Calculated properties

When cubic SrTiO₃ in Pm3̄m ((001) biaxial strain, ε = -0.5%) is calculated with DFT (PBEsol), the calculated band gap is 1.77 eV. As measured, unstrained SrTiO3 (cubic perovskite, Pm-3m) has a band gap of 3.2 eV.

When CuPt-ordered InGaSb2 in R3m is calculated with revPBE+D3(BJ), the calculated band gap is 0.00 eV. Measurements on Ga0.5In0.5Sb (alloy, F-43m) find a band gap of 0.34 eV.

We ran HSE06@PBE on BiSbI in Cm and found that its calculated band gap is 0.29 eV.

We ran DFT (PBE) on Mn₂ZnCuIn₈ in P422 and found that its calculated band gap is 0.00 eV.

When a sheet of GeBiSbTe₄ is calculated with DFT (PBE), the calculated band gap is 0.31 eV.

We ran PBE0@PBE on Be4TeO7 in F-43m and found that its calculated band gap is 4.02 eV.

We ran DFT-LDA on RuFeTe2Se2 in P2/m (+1% biaxial strain in the (100) plane) (remark: doubtful: the gap is so narrow that the bands may be crossed or inverted) and found that its calculated band gap is 0.02 eV.

We ran PW91 on Li₂InGaO₄ in P2/m and found that its calculated band gap is 2.91 eV.

We ran GW (G0W0 from PBEsol) on InAl₂P₂As in Imm2 and found that its calculated band gap is 1.80 eV.

When Hf₂ZrTiO₈ in Pmm2 is calculated with DFT (PBE), the calculated band gap is 2.29 eV.

When HfWO₄ in P2₁/c ([010] axis strained by +1%, remaining dimensions unchanged) is calculated with DFT (PBE), the calculated band gap is 0.00 eV.

We ran rev-vdW-DF2 on Pt10Zn3Sn3 in Amm2 (+2.4% biaxial strain in the (100) plane, other dimensions held) and found that its calculated band gap is 0.00 eV.